Crystal  Space group  System  Functional  Remark  Result
gaseous YH  -  name: yttrium monohydride  G0W0@ωB97X-D3(BJ)//ωB97X-D3(BJ)  not checked against measurements  binding energy of occupied level 1 counted down from the HOMO, degenerate levels counted once 6.2 eV; binding energy of occupied level 2 counted down from the HOMO, degenerate levels counted once 10.0 eV; binding energy of occupied level 3 counted down from the HOMO, degenerate levels counted once 33.8 eV
monoclinic ZrO$_{2}$  P2$_{1}$/c, #14  Nb dopant on a Zr site next to a Ga dopant on a Zr site, charge +1, spin 1/2, about C1 symmetry, nucleus: Zr with 7 O at 2.04 to 2.27 Å, 2.27 Å from the atom with the most spin  PBEsol on HSE06 geometries  a lower, rearranged state exists; the isotropic part is numerically unsure by about 3 MHz; the isotropic part lacks core polarization  ⁹¹Zr isotropic hyperfine coupling constant 8.74 MHz
aqueous-phase reaction of HF plus H$_{3}$O⁺ with the scandium silicate model cluster Sc(OH)$_{2}$(H$_{2}$O)–OSi(OH)$_{3}$ that breaks the Sc–O bond  -  3 additional explicit water molecules, 1 M preassociated etchant, incoming ligand binds to the metal first  LC-ωPBE-D3(BJ)/SMD//B3LYP-D4  this method missed its lab check; includes the metal's uptake of water; the metal may hold too few waters; forms with a further bridge, which can be much lower, were left out  Gibbs free energy of the reactant complex relative to the separated reactants at 25 °C -121.7 kJ/mol; ΔG$_{TS1}$ relative to the sum of the isolated reactants (Sc–F bond making, T = 25 °C) -89.9 kJ/mol; free energy of intermediate 1 (bond not yet cleaved, new ligand other than water bound to the metal) at 25 °C with respect to the separated reactants -145.4 kJ/mol; TS2 free energy vs. free reactants (2 H transfers, 25 °C) -108.3 kJ/mol; Gibbs free energy of the second intermediate (bond intact, new non-water ligand on the metal) relative to the separated reactants at 25 °C -118.9 kJ/mol; free energy of the third transition state (Sc-O bond breaking) with respect to the isolated reactants at 25 °C -92.7 kJ/mol
gas-phase silylation Rh(Me-amd)(CO)2 + SiH4 → Rh(SiH3)(CO)2 + HMe-amd  -  HMe-amd: N,N'-dimethylacetamidine, Me-amd: N,N'-dimethylacetamidinate  ωB97X-D3(BJ)  -  S(products) − S(reactants) at 298 K and 1 bar 55.8 J/(mol K); reaction zero-point energy change ΔE$_{ZPE}$ 8.8 kJ/mol
C_S + C_S defect pair, side by side in one S plane, in free-standing 1L 2H-WS$_{2}$  -  -  dielectric-dependent range-separated hybrid r2SCAN  a charge is only barely stable; such values missed their lab check  (+/0) charge transition level above the VBM 0.12 eV; donor ionization energy (+/0) 2.81 eV; ε(+1/0) vs. vacuum -6.32 eV; (-/2-) charge transition level above the VBM 2.79 eV; (-/2-) charge transition level below the CBM 0.13 eV; ε(-1/-2) vs. vacuum -3.64 eV
the gas-phase ligand exchange SnH2Cl2 + SiH4 → SnH3Cl + SiH3Cl  -  -  ωB97X-D3(BJ)  -  first reactant's reacting Sn–Cl bond length 2.31 Å; MBO(Sn–Cl) for the reacting bond in the first reactant 0.98; Hirshfeld partial charge on the Sn atom of the first reactant 0.52 e; length of the reacting Si–H bond in the second reactant 1.48 Å; Mayer bond index for the Si-H bond that reacts in the second reactant 0.96; Hirshfeld charge at the Si center of the second reactant 0.29 e
reaction Rh(cod)(Cp)* → Rh(cyclo[CCH2CH2CHCHCH2CH2CH])(Cp)* + H* on Rh(211) precovered with 7.9 O per nm²  -  1.78 nm² cell, cod: 1,5-cyclooctadiene  RPBE//rev-vdW-DF2  the surface itself rearranges; the layer rearranges into a higher form than its reference, and a lower one may exist; an adsorbate's ring lies on the surface, and has nearly left its metal; the barrier may be too high, as the path starts above the reactants' lowest state; the reactant is unbound in this method, so this means little  barrier height from the adsorbed reactant to the transition state 0.58 eV
cubic ZnS  -  La hopping between interstitial positions, path: the lowest for long-range travel, charge +3  HSE06  not checked against measurements  migration energy barrier 0.85 eV; migration volume ΔV$_{m}$ = ∂E$_{m}$/∂P 3.1 Å^3; rate of change of the diffusion barrier with equibiaxial tensile strain in the (001) plane, lowest value over orientations -15 meV/%; highest slope of migration energy vs. tensile biaxial strain in the (001) plane among hop orientations -8 meV/%; minimum strain derivative of the migration barrier over orientations, uniaxial stress along [110] (tensile strain positive) -43 meV/%; max. dE_m/dε over orientations (uniaxial stress ∥ [110], tensile ε > 0) 31 meV/%
a-In-Zn-O (cation ratio In:Zn = 5:1)  -  O atom (bonded to 3 In and 1 Zn at 2.02 to 2.21 Å), quenched structure 7, no defects  HSE06 on r2SCAN geometries  such values missed their lab check; a learned potential made the glass  ¹⁷O NMR quadrupolar coupling parameter C_Q 2.05 MHz
Al(acac)I adsorbed on Al-terminated Ni2Al3(10-11)  -  acac: acetylacetonate  rev-vdW-DF2  -  internal Al-I bond length of the adsorbate 2.52 Å
bilayer of GaSe-type In2SSe (S-In-In-Se from the bottom) with its upper layer shifted 7/12 of the cell's long diagonal from AbbA AbbA stacking  -  sites lettered from the bottom, anions in capitals, AbbA BccB is at 1/3  r2SCAN+rVV10  not checked against measurements  stacking energy relative to AbbA BccB 11.57 meV per unit cell; perpendicular distance between facing atomic planes of neighbouring layers 3.154 Å; change in electrostatic potential from the bottom vacuum to the top vacuum 314.0 mV
a-Ga-Zn-O (cation ratio Ga:Zn = 2:1)  -  O atom (neighbours Ga at 1.83 Å (which has 4 O), Ga at 1.89 Å (4 O), Zn at 2.02 Å (4 O)), melt-quench model no. 1, without defects, 1 eV smearing, energy calibration from the experimental ZnO peak position  r2SCAN with a full core hole  such values missed their lab check; a learned potential made the glass  onset energy of the oxygen K-edge NEXAFS spectrum at the 0.25 Mb level 532.47 eV; O K-edge XAS centroid (528–548 eV) 538.74 eV; O K-edge XANES peak energy (peak 1 of 3) 534.0 eV; energy of the 2nd of 3 maxima in the oxygen K-edge X-ray absorption spectrum 542.6 eV; O K-edge XAS peak energy E$_{peak}$ (3rd of 3) 546.8 eV
bixbyite In$_{2}$O$_{3}$  Ia$\bar{3}$, #206  Na dopant on an In site, 1 × 10²⁰ cm⁻³ defects in the -2 charge state on C2 indium sites, excluding phonon scattering by free carriers  PBEsol (partly with r2SCAN force constants) + T-matrix and Boltzmann transport  the same calculation in r2SCAN missed its lab check on dopants that give free carriers; the change in the bonds probably reaches beyond the atoms calculated  mean inverse phonon lifetime at 0.5 THz from the defect mass difference alone 0.011 ns⁻¹; mean inverse phonon lifetime at 1 THz from the defect mass difference alone 0.16 ns⁻¹; mean inverse phonon lifetime at 1.5 THz from the defect mass difference alone 0.74 ns⁻¹; mean inverse phonon lifetime at 2 THz from the defect mass difference alone 2.2 ns⁻¹; mean inverse phonon lifetime at 3 THz from the defect mass difference alone 9.7 ns⁻¹; mean inverse phonon lifetime at 4 THz from the defect mass difference alone 32 ns⁻¹
beta-Ga$_{2}$O$_{3}$  C2/m, #12  Ga vacancy next to a Zr dopant on a Ga site, 4-fold O-coordinated Ga site (mean distance 1.84 Å) and 4-fold O-coordinated Ga site (mean distance 1.84 Å), total magnetic moment 1 μB for q = +1 and 2 μB for q = 0, metastable configuration for q = +1  HSE06  it has rearranged away from the named sites; one charge is never the lowest (negative U); may be a broken-symmetry spin state; its two charges lie on unlike sites; such energies were too low in their lab check  vertical emission energy for recombination of a conduction band electron with the defect in charge state +1 2.39 eV
interstitial H in a non-crystalline Al-Sn-Zn mixed oxide (Al:Sn:Zn = 1:2:4 by moles of metal)  -  averaged over sites  DD-PBE0 + transition-state theory with r2SCAN prefactors  a learned potential made the glass; not checked against measurements; in r2SCAN it would probably ionise first at some sites; leaves out hops that are too fast for the theory, which lowers the mean  base-10 logarithm of the transition-state-theory rate (per second) of the lowest-barrier H hop between metal neighbors, q = -1, 100 °C 2.3; base-10 logarithm of the transition-state-theory rate (per second) of the lowest-barrier H hop between metal neighbors, q = -1, 250 °C 5.4; base-10 logarithm of the transition-state-theory rate (per second) of the lowest-barrier H hop between metal neighbors, q = -1, 400 °C 7.1
alpha-quartz GeO2  P3121  vacancy of Ge, net spin 0 μB at charge -2 and 1 μB at charge -3, in a metastable form at charge -2  HSE06  one charge is never the lowest (negative U); an unsure charge correction  (2-/3-) charge transition level above the VBM 4.89 eV; (2-/3-) charge transition level below the CBM 0.69 eV
Sn on Ti's site in amorphous Ti38B25N37  -  mean over sites  RPBE on r2SCAN geometries  not checked against measurements; a learned potential made the glass; some hops don't start from their lowest state; some hops differ from the host atom's; sites were chosen for an easy hop of the host's atom  binding energy to a neighboring Ti vacancy (positive = attractive) 0.28 eV; vacancy-assisted diffusion activation energy measured from the Ti self-diffusion value (difference of migration barriers, less the binding to the vacancy) -1.19 eV
gaseous Pt(CO)2(CNMe)  -  name: dicarbonyl(methyl isocyanide)platinum  CCSD(T)//ωB97X-D3(BJ)  not checked against measurements  vertical ionization potential 8.24 eV; adiabatic ionization energy 7.39 eV; vertical electron affinity EA_v 0.32 eV; adiabatic electron affinity E$_{ea}$ 0.76 eV; VDE of the anion 1.24 eV
isolated Zn adatom at a close-packed step edge of Ni(100)  -  -  transition-state theory on r2SCAN+rVV10 with RPBE's prefactor  this method missed its lab check on barriers; the prefactor is assumed, and may be tenfold off  per-path rate constant for interlayer exchange down the step at 25 °C 0.00014 s⁻¹; per-path rate constant for interlayer exchange down the step at 100 °C 0.28 s⁻¹; per-path rate constant for interlayer exchange down the step at 250 °C 1600 s⁻¹; per-path rate constant for interlayer exchange down the step at 400 °C 190000 s⁻¹
Si$_{2}$N$_{2}$O  Cmc2$_{1}$, #36  Mn dopant on a Si site, charge -1, spin 2, about C1 symmetry, nucleus: Si with 1 O at 1.64 Å and 3 N at 1.67 to 1.74 Å, 3.13 Å from the atom with the most spin  PBEsol on HSE06 geometries  the isotropic part lacks core polarization  ²⁹Si isotropic hf coupling (A$_{xx}$ + A$_{yy}$ + A$_{zz}$)/3 -6.25 MHz; silicon-29 dipolar hyperfine coupling constant (A∥ − A$_{iso}$)/2 -0.54 MHz
an O vacancy near the interface of HfO2 on Ge(001)  -  0.2 Å into the amorphous HfO2 from interface 2, the lower (001) face of Ge against HfO2, at a site bonded to 2 Ge + 1 Hf  TASK  one site in one model; one charge is only metastable; includes a wider rearrangement of the stack; the carrier is trapped on other atoms nearby; a lower structure may be missing; the same calculation in HSE06 missed its lab check  E$_{t}$ − E$_{v}$ (+2/+1), Ge -0.02 eV
chlorine substituting for oxygen in amorphous indium gallium zinc oxide (In:Ga:Zn = 3:1:1)  -  -  HSE06 (relaxed in HSE06)  a learned potential made the glass; not checked against measurements; some of the neutral vacancies are shallow in r2SCAN, and may ionise in a larger cell  standard deviation over sites of the Fermi level, counted upwards from the conduction band minimum, at which the ion takes two electrons and parts into a neutral O vacancy and a distant ion (charge +1) 0.38 eV
wurtzite GaN  -  Sn dopant on a Ga site next to a Mn dopant on a Ga site, μ$_{tot}$(q = +1) = 4 μB, μ$_{tot}$(q = 0) = 5 μB  DD-r2SCAN  such barriers missed their lab check, and real ones can be far lower  classical activation energy for electron capture at charge +1, from the CC diagram 0.83 eV; electron capture barrier from Marcus theory (initial charge state +1) 0.98 eV; nonradiative hole capture barrier in the Marcus approximation, charge state 0 before capture 0.17 eV
bare NiAl(110)  -  Pt atom (in a molecule with no bond to the surface; bonded to 8 C) of intact adsorbed Pt(MeCp)Me3, coverage 1.08 per nm²  r2SCAN ΔSCF on r2SCAN+rVV10 geometries  its lab check passed, but had no case like this; its calibration, in a metal, may not carry over; a charge-transfer final state, so the main line may lie higher; less sure for a transition metal in a compound  Pt 4f7/2 binding energy (referenced to the Fermi level, calibrated to one measured line) 73.52 eV
Si$_{0.5}$Ge$_{0.5}$(100) with OH on the Si atom and H on the Ge atom of every dimer, alternating sides along the row  -  those unreacted Ge-H bonds that were held in place (2 per cell) around the step O-H* + MoO2Cl2 → O-MoO2Cl* + HCl, cell covering 1.2 square nanometres  finite-field PBEsol  not checked against measurements; one random arrangement of the alloy; the product may have lower forms; each bond is taken as a local mode  total integrated IR intensity of their stretching bands after the step (out-of-plane polarization) 31 km/mol
clean α-MoO$_{3}$(010)  -  ligand transfer O* + SOF2 → O-SOF* + F*, which hands F to a top Mo atom (originally bonded to 6 O), simulation cell with a 1.29 nm² cross-section parallel to the surface  transition-state theory on RPBE//r2SCAN+rVV10  not checked against measurements; the slab may be too thin  log10 of the rate of passing over the activation barrier in s⁻¹ per available site, gas reactant at 1 Torr, 150 °C -25.3; log10 of the rate of passing over the activation barrier in s⁻¹ per available site, gas reactant at 1 Torr, 250 °C -20.3; log10 of the rate of passing over the activation barrier in s⁻¹ per available site, gas reactant at 1 Torr, 350 °C -16.8
RhAl  Pm$\bar{3}$m, #221  In diffusion by exchange with a vacancy, Rh-site substitutional–vacancy pair, vacancy also on the Rh site  PBEsol on r2SCAN geometries  the same calculation in r2SCAN missed its lab check; may not be converged with the cell's size; an upper bound  Q at fixed vacancy concentration 3.15 eV
ε-TaN(10$\bar{1}$1) surface reaction Ta(CH$_{3}$O)$_{3}$(NH)(ad) + H(ad) → Ta(CH$_{3}$O)$_{2}$(NH)(ad) + CH$_{3}$OH(ad) (N termination)  -  -  RPBE//rev-vdW-DF2  a lower path, on which other bonds change too, may exist; only an estimate, as no saddle converged  activation energy E$_{a}$ (reference: reactants adsorbed separately) 1.87 eV
ferroelectric orthorhombic HfO$_{2}$  -  Y dopant on a Hf site, charge +1, spin 1, about C1 symmetry, nucleus: Y with 7 O at 2.14 to 2.41 Å, part of the defect, 4.63 Å from the atom with the most spin  HSE06  a lower, rearranged state exists; the defect's images may have set the spin's place; the electron may be partly the host's own; the isotropic part lacks core polarization  smallest-magnitude principal value of the ⁸⁹Y hyperfine tensor 0.10 MHz; ⁸⁹Y principal hyperfine coupling constant (intermediate in magnitude) -0.86 MHz; ⁸⁹Y hyperfine A-tensor eigenvalue of largest magnitude -2.34 MHz
O vacancy near the Si(001)/SiO$_{2}$ boundary (model no. 3)  -  0.9 Å into the Si from interface 1, total charge 0, reaction: Si-Si + H2O → Si-OH + H-Si  HISS  one path at one site in one model; the bonds that change differ from those named; not checked against measurements  E$_{TS}$ − E$_{FS}$ 1.61 eV
diamond(111) surface whose top C atoms each carry one H  -  ordered monolayer of the alkyne C6H10 (C-H* + R-C≡CH → C-CH=CHR*, R = butyl), 4.56 molecules per square nanometre, with 1 in the computational cell  rev-vdW-DF2  this kind of calculation missed its lab check; such changes were mostly too negative  coating-induced vacuum level shift without band bending -0.50 eV
antipolar o-Hf$_{0.5}$Zr$_{0.5}$O$_{2}$ (Pbca) with 3.12% anion-site N doping compensated by V_O on 1.56% of O sites  -  Hf$_{16}$Zr$_{16}$O$_{61}$N$_{2}$ SQS supercell, one configuration, matched to the polar phase's (111) plane at -2% biaxial strain, own lowest-energy orientation  LDA  not checked against measurements  theoretical band-gap energy (counting any defect levels) 3.27 eV